At the DFT (PBEsol) level, SrSnO3 (perovskite) (coherent (111) layer, biaxial misfit strain u_m = 0%, Pnma phase) (remark: not checked against measurements) shows a lowest zone-center optical phonon frequency of the 20-atom cell without LO-TO splitting of 94 cm⁻¹ and a frequency of the hardest optical Γ mode in the 20-atom cell with no LO-TO correction of 711 cm⁻¹. According to RPBE//rev-vdW-DF2, dissociation of surface-bound cyclo[CH(SiH)CHCHCHCH] into cyclo[CH(Si)CHCHCHCH]* and H* on TaSi2(10-12) terminated by Si (remark: not checked against measurements) has a Δ_rE for separately adsorbed species of -0.21 eV.